TlSe-type InGaTe2 (I4/mcm), (100) surface, 12.4 Å film by DFT (r2SCAN) → mean nearest-neighbour (NN) spacing 2.832 Å, film thickness measured between the outermost atomic centers 11.31 Å, closest atom–atom distance 2.618 Å
Ba3Au4Cu2 (C2/m), (010) surface, 6.9 Å film by DFT (r2SCAN) → mean nearest-neighbour (NN) spacing 2.793 Å, film thickness measured between the outermost atomic centers 4.543 Å, closest atom–atom distance 2.518 Å
ordered In$_{0.8}$Ga$_{0.2}$N (Imm2), (100) surface plane, 5.2-Å-thick slab by hybrid DFT (HSE06) → mean nearest-neighbour (NN) spacing 2.006 Å, film thickness measured between the outermost atomic centers 3.617 Å, closest atom–atom distance 1.845 Å
Ca3Mg2Al, (110) film, about 11 Å thick, with La for the outermost Ca by DFT-PBEsol → mean nearest-neighbour (NN) spacing 3.229 Å, distance between the outermost atomic planes 8.283 Å, nearest-neighbour distance from a substitution site to the rest of the slab 3.167 Å
LaCoZn (P$\bar{6}$2m), (10$\bar{1}$0) surface plane, 12.1-Å-thick slab by DFT (r2SCAN) → mean nearest-neighbour (NN) spacing 2.522 Å, film thickness measured between the outermost atomic centers 10.77 Å, closest atom–atom distance 2.357 Å
BaPdP (I4$_{1}$md), (100) surface plane, 6.6-Å-thick slab by DFT (r2SCAN) → mean nearest-neighbour (NN) spacing 2.647 Å, film thickness measured between the outermost atomic centers 5.077 Å, closest atom–atom distance 2.360 Å
Nb5Mo (Cmmm), (010) surface, 6.8 Å film by DFT-PBEsol → mean nearest-neighbour (NN) spacing 2.739 Å, film thickness measured between the outermost atomic centers 4.489 Å, closest atom–atom distance 2.711 Å
VRu$_{3}$ (P6$_{3}$/mmc), (10$\bar{1}$0) surface plane, 9.3-Å-thick slab by DFT (r2SCAN) → mean nearest-neighbour (NN) spacing 2.559 Å, film thickness measured between the outermost atomic centers 7.588 Å, closest atom–atom distance 2.528 Å
SrCa$_{2}$Ga (P4/mmm), (110) surface plane, 7.9-Å-thick slab by DFT (r2SCAN) → mean nearest-neighbour (NN) spacing 3.378 Å, film thickness measured between the outermost atomic centers 6.193 Å, closest atom–atom distance 3.138 Å
Ta$_{2}$Co$_{3}$Sn (P6$_{3}$/mmc), (10$\bar{1}$0) surface plane, 12.9-Å-thick slab by DFT (r2SCAN) → mean nearest-neighbour (NN) spacing 2.440 Å, film thickness measured between the outermost atomic centers 11.68 Å, closest atom–atom distance 2.116 Å
VNiGa$_{2}$ (P4/mmm), (110) surface plane, 5.7-Å-thick slab by DFT (r2SCAN) (remark: doubtful) → mean nearest-neighbour (NN) spacing 2.504 Å, film thickness measured between the outermost atomic centers 4.125 Å, closest atom–atom distance 2.420 Å
Eu$_{2}$O$_{2}$S (P$\bar{3}$m1), (11$\bar{2}$0) surface plane, 5.8-Å-thick slab by DFT-PBEsol → mean nearest-neighbour (NN) spacing 2.343 Å, film thickness measured between the outermost atomic centers 4.011 Å, closest atom–atom distance 2.192 Å
Au$_{2}$Ag$_{6}$Sb, film, in (010) orientation,, thickness ≈ 13 Å, indices referred to the ordered cell, Hg substituted for the outermost Ag by DFT-PBEsol → mean nearest-neighbour (NN) spacing 2.868 Å, distance between the outermost atomic planes 12.59 Å, nearest-neighbour distance from a substitution site to the rest of the slab 2.950 Å
Ag$_{2}$V$_{3}$S$_{6}$Se (P$\bar{6}$2m), (10$\bar{1}$0) surface plane, 4.7-Å-thick slab by DFT (r2SCAN) → mean nearest-neighbour (NN) spacing 2.297 Å, film thickness measured between the outermost atomic centers 3.616 Å, closest atom–atom distance 2.164 Å
Sn$_{2}$Te$_{5}$ (C2/m), (100) surface plane, 11.7-Å-thick slab by hybrid DFT (HSE06) → mean nearest-neighbour (NN) spacing 2.837 Å, film thickness measured between the outermost atomic centers 9.127 Å, closest atom–atom distance 2.788 Å
Cu3Au-type TiIr$_{3}$, (111) surface plane, 6.6-Å-thick slab by DFT (r2SCAN) → mean nearest-neighbour (NN) spacing 2.653 Å, film thickness measured between the outermost atomic centers 4.303 Å, closest atom–atom distance 2.650 Å
V$_{4}$Pt (R$\bar{3}$m), (10$\bar{1}$1) surface plane, 7.0-Å-thick slab by DFT (r2SCAN) → mean nearest-neighbour (NN) spacing 2.334 Å, film thickness measured between the outermost atomic centers 5.875 Å, closest atom–atom distance 2.287 Å
BaMgBi$_{2}$ (P4/nmm), (100) surface plane, 4.7-Å-thick slab by DFT-PBEsol → mean nearest-neighbour (NN) spacing 3.039 Å, film thickness measured between the outermost atomic centers 2.061 Å, closest atom–atom distance 2.861 Å
Ir$_{8}$Rh$_{2}$Co (C2/m), (100) surface plane, 13.2-Å-thick slab by DFT (r2SCAN) → mean nearest-neighbour (NN) spacing 2.624 Å, film thickness measured between the outermost atomic centers 12.43 Å, closest atom–atom distance 2.564 Å
Y$_{4}$Rh$_{2}$Au (R$\bar{3}$m), (10$\bar{1}$1) surface plane, 12.4-Å-thick slab by DFT (r2SCAN) → mean nearest-neighbour (NN) spacing 2.824 Å, film thickness measured between the outermost atomic centers 11.34 Å, closest atom–atom distance 2.705 Å
CsCl-type LaAg, (110) surface plane, 13.3-Å-thick slab by DFT (r2SCAN) → mean nearest-neighbour (NN) spacing 3.195 Å, film thickness measured between the outermost atomic centers 10.88 Å, closest atom–atom distance 3.151 Å
LaRuZn, film, in (10$\bar{1}$0) orientation,, thickness ≈ 12 Å, indices referred to the ordered cell, Nd substituted for the outermost La by DFT-PBEsol → mean nearest-neighbour (NN) spacing 2.623 Å, distance between the outermost atomic planes 10.59 Å, nearest-neighbour distance from a substitution site to the rest of the slab 2.459 Å
TiCoAl2 (R3m), (11-20) surface, 7.1 Å film by DFT (r2SCAN) → mean nearest-neighbour (NN) spacing 2.416 Å, film thickness measured between the outermost atomic centers 5.906 Å, closest atom–atom distance 2.220 Å
Ba$_{2}$Rh (P$\bar{3}$m1), (11$\bar{2}$0) surface plane, 11.1-Å-thick slab by DFT (r2SCAN) → mean nearest-neighbour (NN) spacing 2.805 Å, film thickness measured between the outermost atomic centers 8.611 Å, closest atom–atom distance 2.632 Å